Simulation summary

Calculations on KTlSe (#57) with DD-r2SCANH with spin-orbit coupling yield a DD-r²SCANH E$_g$(min. direct) − E$_g$(fundamental) of 0.27 eV.
Calculations on La$_5$GaTi$_4$O$_{17}$ (#58) with DD-r2SCANH with spin-orbit coupling yield a DD-r²SCANH E$_g$(min. direct) − E$_g$(fundamental) of 0.12 eV.
With DD-r2SCANH with spin-orbit coupling, we obtain for Zn$_2$Ga$_2$O$_5$ (#8) a DD-r²SCANH E$_g$(min. direct) − E$_g$(fundamental) of 0.00 eV.
With DD-r2SCANH with spin-orbit coupling, we obtain for BiGaO$_3$ (#8) a DD-r²SCANH E$_g$(min. direct) − E$_g$(fundamental) of 0.74 eV.
Calculations on Na2CaMg3Al2S8 (P1) with DD-r2SCANH yield a DD-r²SCANH E$_g$(min. direct) − E$_g$(fundamental) of 0.09 eV.
Calculations on BaMgTaN$_3$ (#63) with DD-r2SCANH with spin-orbit coupling yield a DD-r²SCANH E$_g$(min. direct) − E$_g$(fundamental) of 0.19 eV.
With DD-r2SCANH with spin-orbit coupling, we obtain for ZnAlON (Pna21) a DD-r²SCANH E$_g$(min. direct) − E$_g$(fundamental) of 0.01 eV.
Calculations on GaAlSe$_3$ (#62) with DD-r2SCANH with spin-orbit coupling yield a DD-r²SCANH E$_g$(min. direct) − E$_g$(fundamental) of 0.01 eV.
With DD-r2SCANH with spin-orbit coupling, we obtain for ZnGeTeO$_6$ (#149) a DD-r²SCANH E$_g$(min. direct) − E$_g$(fundamental) of 0.07 eV.
Calculations on Li$_5$TaO$_5$ (#12) with DD-r2SCANH with spin-orbit coupling yield a DD-r²SCANH E$_g$(min. direct) − E$_g$(fundamental) of 0.07 eV.
With DD-r2SCANH with spin-orbit coupling, we obtain for LiLaAlSbO6 (P312) a DD-r²SCANH E$_g$(min. direct) − E$_g$(fundamental) of 0.28 eV.
With DD-r2SCANH, we obtain for pyrite iron(II) disulfide (#205) a DD-r²SCANH E$_g$(min. direct) − E$_g$(fundamental) of 0.06 eV.
Calculations on CdIn2GeN4 (Cmc21) with DD-r2SCANH with spin-orbit coupling yield a DD-r²SCANH E$_g$(min. direct) − E$_g$(fundamental) of 0.00 eV.
With DD-r2SCANH with spin-orbit coupling, we obtain for Cs$_2$SnBr$_2$F$_2$ (#62) a DD-r²SCANH E$_g$(min. direct) − E$_g$(fundamental) of 0.00 eV.
With DD-r2SCANH, we obtain for lithium oxide (#224) a DD-r²SCANH E$_g$(min. direct) − E$_g$(fundamental) of 0.53 eV.
With DD-r2SCANH, we obtain for chalcopyrite MgSiN2 (I-42d) a DD-r²SCANH E$_g$(min. direct) − E$_g$(fundamental) of 0.21 eV.
With DD-r2SCANH with spin-orbit coupling, we obtain for La$_2$TaVO$_8$ (#8) a DD-r²SCANH E$_g$(min. direct) − E$_g$(fundamental) of 0.42 eV.
Calculations on CsSbP$_2$S$_6$ (#143) with DD-r2SCANH with spin-orbit coupling yield a DD-r²SCANH E$_g$(min. direct) − E$_g$(fundamental) of 0.42 eV.
With DD-r2SCANH with spin-orbit coupling, we obtain for BeCdSi$_2$P$_4$ (#82) a DD-r²SCANH E$_g$(min. direct) − E$_g$(fundamental) of 0.04 eV.
With DD-r2SCANH with spin-orbit coupling, we obtain for PbTi$_2$SnO$_6$ (#160) a DD-r²SCANH E$_g$(min. direct) − E$_g$(fundamental) of 0.13 eV.
Calculations on GeSi4Se6 (F-43m) with DD-r2SCANH with spin-orbit coupling yield a DD-r²SCANH E$_g$(min. direct) − E$_g$(fundamental) of 0.00 eV.
With DD-r2SCANH with spin-orbit coupling, we obtain for Rb$_2$BiSbF$_8$ (#4) a DD-r²SCANH E$_g$(min. direct) − E$_g$(fundamental) of 0.51 eV.
With DD-r2SCANH with spin-orbit coupling, we obtain for AgAl2SbTe2 (I-4m2) a DD-r²SCANH E$_g$(min. direct) − E$_g$(fundamental) of 0.00 eV.
Calculations on MgSb$_2$(BF$_4$)$_2$F$_6$ (#146) with DD-r2SCANH with spin-orbit coupling yield a DD-r²SCANH E$_g$(min. direct) − E$_g$(fundamental) of 0.03 eV.
Calculations on CuBS$_2$ (#26) with DD-r2SCANH with spin-orbit coupling yield a DD-r²SCANH E$_g$(min. direct) − E$_g$(fundamental) of 0.17 eV.
With DD-r2SCANH with spin-orbit coupling, we obtain for K$_2$HgCl$_4$ (#65) a DD-r²SCANH E$_g$(min. direct) − E$_g$(fundamental) of 0.04 eV.
Calculations on NaGeB$_3$ (#166) with DD-r2SCANH with spin-orbit coupling yield a DD-r²SCANH E$_g$(min. direct) − E$_g$(fundamental) of 0.31 eV.
Calculations on Cs2RbGaOS2 (P21/c) with DD-r2SCANH with spin-orbit coupling yield a DD-r²SCANH E$_g$(min. direct) − E$_g$(fundamental) of 0.09 eV.
Calculations on SrAs$_2$O$_6$ (#162) with DD-r2SCANH with spin-orbit coupling yield a DD-r²SCANH E$_g$(min. direct) − E$_g$(fundamental) of 0.26 eV.
With DD-r2SCANH with spin-orbit coupling, we obtain for Ga$_3$Mo$_4$Se$_{11}$ (#150) a DD-r²SCANH E$_g$(min. direct) − E$_g$(fundamental) of 0.19 eV.
Calculations on WMoS$_4$ (#187) with DD-r2SCANH with spin-orbit coupling yield a DD-r²SCANH E$_g$(min. direct) − E$_g$(fundamental) of 0.36 eV.
Calculations on SnSiO$_4$ (#63) with DD-r2SCANH with spin-orbit coupling yield a DD-r²SCANH E$_g$(min. direct) − E$_g$(fundamental) of 0.24 eV.